First-principles data

formula	space group	system	expt.	theory	remark	result
Cs4MoS4	P-43m	keeping the Rb4MoS4 lattice	-	MACE-MPA-0 (machine-learned potential)	-	softest optical mode frequency at q = 0 (negative if unstable) 21.19 1/cm
α-PbO2-type silica	-	-	SiO2 (hexagonal): Debye temperature = 602 K (from elastic constants)	DFT-r2SCAN	-	θ_D^el 1233 K
B5PN2Sb2	Imm2	-	-	DFT-r2SCAN	-	cell volume per atom 12 Å^3/atom
Ag6Bi2C4O16S	Fd-3	-	-	revM06	-	calculated direct gap E_g,dir 0.751 eV
Fe3Mn	Pmma	-	-	DFT-PBEsol	-	N(E) within ~0.4 eV of E_F 1.147 states/eV per atom; spin polarization around the Fermi energy 39.72 %; largest single-site spin moment (m_max) 2.212 μ_B; E − E(Fm-3m ordering) -11.38 meV atom⁻¹
rubidium dichloroiodide (RbICl2)	P63/mmc	-	-	SOGGA11	without LO-TO splitting	top zone-centre optical mode 287 1/cm
NbMoSi2C4	P3m1	-	-	DFT-HSE06	-	N(E) within ~0.2 eV of E_F 0.322 states/eV per atom
C9H6FNO3S	P-1	-	-	HSE12s	-	electron band mass 3.20 m_e